Computed values

Calculations on gaseous RuCl2F2 with r2SCAN-D4//ωB97X-D3(BJ) yield an energy of the triplet relative to the quintet of 31.4 kJ/mol and an energy of the singlet relative to the quintet of 51.4 kJ/mol.